Q: What does ωB97M-V//r²SCAN+rVV10 give for the reaction [C5H7O2]* + Hf(MeCp)2Me2 → Me* + [C5H7O2]Hf(MeCp)2Me* (Hf(MeCp)2Me2 = dimethylbis(methylcyclopentadienyl)hafnium) at a full inhibitor layer of acetylacetone (enol) (bound by Hacac + OH* → C5H7O2* + H2O; 3.3 per nm²), less one molecule per cell, on amorphous HfO2 with 6.7 OH per nm² (1.19 nm² cell) (remark: not checked against measurements; an unconfirmed saddle; one patch of a glass that a learned potential made)?
A: The transition-state energy (relative to the separated reactants) is 1.36 eV and the activation barrier (from the adsorbed state) is 2.17 eV.

Task: estimate the r²SCAN+rVV10 result for the reaction [C2H4S2]H* + Ru(EtCp)2 → [C2H4S2]Ru(EtCp)* + EtCpH (Ru(EtCp)2 = bis(ethylcyclopentadienyl)ruthenium) at a full inhibitor layer of 1,2-ethanedithiol (bound by ethanedithiol → C2H5S2* + ½ H2; 3.4 per nm²) on bare TiN(100) (1.78 nm² cell) (remark: not checked against measurements; an unconfirmed saddle; other bonds change too; the reference layer relaxed to a lower form).
Answer: transition-state energy (relative to the separated reactants) 1.75 eV and activation barrier (from the adsorbed state) 2.62 eV

Task: estimate the optB88-vdW//r²SCAN+rVV10 result for the reaction O-H* + Ru(EtCp)2 → O-Ru(EtCp)* + EtCpH (Ru(EtCp)2 = bis(ethylcyclopentadienyl)ruthenium) at a full inhibitor layer of aniline (bound by aniline + OH* → C6H6N* + H2O; 4.3 per nm²), less one molecule per cell, on amorphous InGaZnO4 with 6.9 OH per nm² (1.16 nm² cell) (remark: not checked against measurements; a spectator ligand has slipped on or left its metal; from a constrained structure, not a true saddle; one patch of a glass that a learned potential made; the slab has a lower form).
Answer: transition-state energy (relative to the separated reactants) 2.07 eV and shift of the transition-state energy by the inhibitor (inhibited less uninhibited surface, each at its best site) 1.76 eV

Task: estimate the rev-vdW-DF2//r²SCAN+rVV10 result for the reaction MoCp2H2 → C10H11Mo* + H* (by C-H scission; MoCp2H2 = bis(cyclopentadienyl)dihydridomolybdenum) at a full inhibitor layer of aniline (bound by aniline → C6H6N* + ½ H2; 2.7 per nm²) on clean W(110) surface (1.48 nm² cell) (remark: not checked against measurements; an unconfirmed saddle; the inhibitors move aside, over an unknown barrier).
Answer: transition-state energy (relative to the separated reactants) 0.64 eV and activation barrier (from the adsorbed state) 1.44 eV

Task: estimate the rev-vdW-DF2//r²SCAN+rVV10 result for the reaction [C4H7O]* + MoO2Cl2 → Cl* + [C4H7O]MoO2Cl* at a full inhibitor layer of butanal (bound by butanal → C4H7O* + ½ H2; 3.8 per nm²) on clean Ru(0001) surface (1.57 nm² cell) (remark: not checked against measurements; from a constrained structure, not a true saddle).
Answer: transition-state energy (relative to the separated reactants) -1.49 eV

Q: What does optB88-vdW//r²SCAN+rVV10 give for the reaction Ru(EtCp)(dmpd) → Ru(dmpd)* + EtCp* (Ru(EtCp)(dmpd) = (2,4-dimethylpentadienyl)(ethylcyclopentadienyl)ruthenium) at a full inhibitor layer of aniline (bound by aniline → C6H6N* + ½ H2; 5.4 per nm²) on clean Cu(111) surface (1.48 nm² cell) (remark: not checked against measurements; a surface atom is drawn up, over an unknown barrier; from a constrained structure, not a true saddle)?
A: The transition-state energy (relative to the separated reactants) is 2.35 eV, the activation barrier (from the adsorbed state) is 3.01 eV and the shift of the transition-state energy by the inhibitor (inhibited less uninhibited surface, each at its best site) is 2.01 eV.

Task: estimate the optB88-vdW//r²SCAN+rVV10 result for the reaction O-H* + Ru(tmm)(CO)3 → O-Ru(CO)3(tmm·H)* (Ru(tmm)(CO)3 = tricarbonyl(trimethylenemethane)ruthenium) at a full inhibitor layer of (dimethylamino)trimethylsilane (bound by SiMe3(NMe2) + H* → SiC3H9* + C2H7N; 2.8 per nm²) on native cobalt oxide, modelled as wurtzite CoO(0001) with 5.7 bridging OH/nm² (1.40 nm² cell) (remark: not checked against measurements; from a constrained structure, not a true saddle; this method nearly closes the oxide's gap).
Answer: transition-state energy (relative to the separated reactants) 4.30 eV, activation barrier (from the adsorbed state) 4.81 eV and shift of the transition-state energy by the inhibitor (inhibited less uninhibited surface, each at its best site) 4.14 eV

Task: estimate the rev-vdW-DF2//r²SCAN+rVV10 result for the reaction RuH(dmpd)* + H2 → RuH2* + Hdmpd on Si(100)-(2×1), with one H on each dimer atom, carrying the product of Si-H* + Ru(dmpd)2 → Si-Ru(dmpd)* + Hdmpd (with further changes of bonds) (1.18 nm² cell) (remark: not checked against measurements; a higher saddle may lie on the way; other bonds change too; the precursor's own reaction is doubtful).
Answer: transition-state energy (relative to the separated reactants) 0.91 eV

Q: What does optB88-vdW//r²SCAN+rVV10 give for the reaction [C6H12BO2]* + Ru(tmm)(CO)3 → [C6H12BO2]Ru(tmm)(CO)2* + CO (Ru(tmm)(CO)3 = tricarbonyl(trimethylenemethane)ruthenium) at a full inhibitor layer of pinacolborane (bound by HBpin + H* → BC6H12O2* + H2; 1.7 per nm²), less one molecule per cell, on amorphous Si₃N₄ surface with 4.3 NH₂ nm⁻² and 4.3 NH nm⁻² (1.16 nm² cell) (remark: not checked against measurements; its edge-sharing tetrahedra may be unusually reactive; one patch of a glass that a learned potential made; the slab has a lower form)?
A: The transition-state energy (relative to the separated reactants) is 1.02 eV, the activation barrier (from the adsorbed state) is 2.00 eV, the reaction energy (from the separated reactants to the adsorbed products) is 0.74 eV and the reaction energy (from the separated reactants to the separated products) is 0.95 eV.

Task: estimate the rev-vdW-DF2//r²SCAN+rVV10 result for the reaction [C2H5O]* + MoCl5 → Cl* + [C2H5O]MoCl4 at a full inhibitor layer of ethanol (bound by EtOH + OH* → C2H5O* + H2O; 4.5 per nm²) on m-ZrO₂(-111) hydroxylated with 4.5 bridging OH nm⁻² (1.33 nm² cell) (remark: not checked against measurements; from a constrained structure, not a true saddle; the top may be a constrained point on the way into the layer).
Answer: transition-state energy (relative to the separated reactants) -0.35 eV

Task: estimate the r²SCAN+rVV10 result for the reaction [C6H6N]* + MoO2Cl2 → Cl* + [C6H6N]MoO2Cl at a full inhibitor layer of aniline (bound by aniline → C6H6N* + ½ H2; 3.9 per nm²), less one molecule per cell, on Mo(110) with a (2×1) array of threefold-coordinated O adatoms at a coverage of 0.5 ML (1.82 nm² cell) (remark: not checked against measurements; a lower path may exist; the top may be a constrained point on the way into the layer).
Answer: transition-state energy (relative to the separated reactants) -0.32 eV

Task: estimate the ωB97M-V//r²SCAN+rVV10 result for the reaction [C7H5O2]* + Ru(tmm)(CO)3 → [C7H5O2]Ru(tmm)(CO)2* + CO (Ru(tmm)(CO)3 = tricarbonyl(trimethylenemethane)ruthenium) at a full inhibitor layer of benzoic acid (bound by PhCOOH + OH* → C7H5O2* + H2O; 3.4 per nm²) on a-SiO₂ slab with 4.1 surface OH per nm² (1.45 nm² cell) (remark: not checked against measurements; one patch of a glass that a learned potential made; the slab has a lower form).
Answer: transition-state energy (relative to the separated reactants) 1.18 eV, activation barrier (from the adsorbed state) 1.88 eV, reaction energy (from the separated reactants to the adsorbed products) 0.66 eV and reaction energy (from the separated reactants to the separated products) 0.85 eV